{"formula": "amorphous HfO2 with 6.7×10¹⁴ OH/cm²", "case": "reaction C6H15OSi* + H* → C6H16OSi at a full inhibitor layer of butyl(dimethylamino)dimethylsilane (bound by SiMe2(nBu)(NMe2) + H* → SiC6H15* + C2H7N; 2.5 per nm²), in-plane cell area 1.19 nm²", "xc": "transition-state theory on rev-vdW-DF2//r²SCAN+rVV10", "remark": "r2SCAN+rVV10 missed its lab check on layers' densities and losses; crowded by its periodic images; one patch of a glass that a learned potential made", "kB T² d ln k_fwd/dT at 250 °C [eV]": 0.31, "log10 k_fwd (k_fwd in s⁻¹) at 250 °C": 10.3, "log kb (base 10, backward reaction, s⁻¹) at 250 °C": 11.9}
{"formula": "amorphous Al2O3 with 7.2 OH per nm²", "case": "reaction C4H11O3Si* + H* → C4H10 + H2O3Si* at a full inhibitor layer of butyltrihydroxysilane (bound by Si(nBu)(OH)3 + OH* → SiC4H11O3* + H2O; 3.6 per nm²), 1.11 nm² cell", "xc": "transition-state theory on rev-vdW-DF2//r²SCAN+rVV10", "remark": "r2SCAN+rVV10 missed its lab check on layers' densities and losses; a higher saddle may lie on the way; one patch of a glass that a learned potential made; the slab has a lower form", "kB T² d ln k_fwd/dT at 250 °C [eV]": 1.78, "log10 k_fwd (k_fwd in s⁻¹) at 250 °C": -4.4, "log kb (base 10, backward reaction, s⁻¹) at 250 °C": -10.0}
{"formula": "bare Mo(110)", "case": "reaction C4H9S* → C4H9* + S* at a full inhibitor layer of butanethiol (bound by BuSH → C4H9S* + ½ H2; 5.9 per nm²), 1.54 nm² cell", "xc": "transition-state theory on r²SCAN+rVV10", "remark": "this method missed its lab check on layers' densities and losses; a structure isn't fully relaxed", "kB T² d ln k_fwd/dT at 250 °C [eV]": 0.85, "base-10 logarithm of the forward frequency factor in s⁻¹ at 250 °C": 13.2, "log10 k_fwd (k_fwd in s⁻¹) at 250 °C": 5.0, "log10(r_fwd / s⁻¹) per site at 250 °C, reverse reaction neglected": 5.0}
{"formula": "bare Cu(111)", "case": "reaction 2 CH3S* → (CH3S)2 at a full inhibitor layer of methanethiol (bound by MeSH → CH3S* + ½ H2; 6.1 per nm²), 1.48 nm² cell", "xc": "transition-state theory on r²SCAN+rVV10", "remark": "this method missed its lab check on layers' densities and losses; with estimated vibrations", "kB T² d ln k_fwd/dT at 250 °C [eV]": 1.82, "base-10 logarithm of the forward frequency factor in s⁻¹ at 250 °C": 12.8, "log10 k_fwd (k_fwd in s⁻¹) at 250 °C": -4.7, "log kb (base 10, backward reaction, s⁻¹) at 250 °C": 12.8, "activation energy from the local Arrhenius slope for gaseous product desorption at 250 °C [eV]": 0.97, "log10 of the product desorption prefactor in s⁻¹ (250 °C)": 17.8}
{"formula": "amorphous SiO2 with 4.1×10¹⁴ OH/cm²", "case": "reaction C3H9OSi* + H* → C3H10OSi at a full inhibitor layer of (diethylamino)trimethylsilane (bound by SiMe3(NEt2) + H* → SiC3H9* + C4H11N; 2.8 per nm²), in-plane cell area 1.45 nm²", "xc": "transition-state theory on r²SCAN+rVV10", "remark": "this method missed its lab check on layers' densities and losses; a lower path may exist; an unconfirmed saddle; one patch of a glass that a learned potential made; the slab has a lower form; with estimated vibrations", "kB T² d ln k_fwd/dT at 250 °C [eV]": 1.53, "base-10 logarithm of the forward frequency factor in s⁻¹ at 250 °C": 13.5, "log10 k_fwd (k_fwd in s⁻¹) at 250 °C": -1.3, "log kb (base 10, backward reaction, s⁻¹) at 250 °C": 11.4}
{"formula": "bare Ru(0001) surface", "case": "reaction PC4H11O3* + PC4H10O3* → P2C8H19O5* + H2O* at a full inhibitor layer of butylphosphonic acid (bound by BuPO3H2 → PC4H10O3* + ½ H2; 5.7 per nm²), in-plane cell area 1.57 nm²", "xc": "transition-state theory on r²SCAN+rVV10", "remark": "this method missed its lab check on layers' densities and losses; a lower path may exist; other bonds change too", "kB T² d ln k_fwd/dT at 250 °C [eV]": 1.63, "base-10 logarithm of the forward frequency factor in s⁻¹ at 250 °C": 13.4, "log10 k_fwd (k_fwd in s⁻¹) at 250 °C": -2.3, "log10(r_fwd / s⁻¹) per site at 250 °C, reverse reaction neglected": -2.3}
{"formula": "a-Si3N4 with 4.3 NH2/nm² and 4.3 NH/nm²", "case": "reaction C7H5O2* + H* → PhCOOH at a full inhibitor layer of benzoic acid (bound by PhCOOH + NH2* → C7H5O2* + NH3; 4.3 per nm²), in-plane cell area 1.16 nm²", "xc": "transition-state theory on ωB97M-V//r²SCAN+rVV10", "remark": "r2SCAN+rVV10 missed its lab check on layers' densities and losses; its edge-sharing tetrahedra may be unusually reactive; one patch of a glass that a learned potential made; the saddle may be that of another motion; the slab has a lower form", "kB T² d ln k_fwd/dT at 250 °C [eV]": 2.63, "log10 k_fwd (k_fwd in s⁻¹) at 250 °C": -11.6}
{"formula": "W native oxide, modeled as a-WO3 with 4.1 OH/nm²", "case": "reaction C2H3O2* + H* → AcOH at a full inhibitor layer of acetic acid (bound by AcOH + OH* → C2H3O2* + H2O; 3.4 per nm²), in-plane cell area 1.46 nm²", "xc": "transition-state theory on r²SCAN+rVV10", "remark": "this method missed its lab check on layers' densities and losses; a higher saddle may lie on the way; one patch of a glass that a learned potential made", "kB T² d ln k_fwd/dT at 250 °C [eV]": 0.77, "base-10 logarithm of the forward frequency factor in s⁻¹ at 250 °C": 12.6, "log10 k_fwd (k_fwd in s⁻¹) at 250 °C": 5.2, "log kb (base 10, backward reaction, s⁻¹) at 250 °C": 12.3}